{"formula": "Si_2Ge≡Ge• dangling bond with added Cl, near the SiO2/relaxed Si0.5Ge0.5(001) interface", "case": "Si0.5Ge0.5 side of interface 1, d = 0.9 Å", "xc": "r²SCAN", "remark": "one site in one model; shallow levels aren't counted; a lower structure may be missing", "charge state stable throughout the band gap of Si0.5Ge0.5 [e]": 0.00}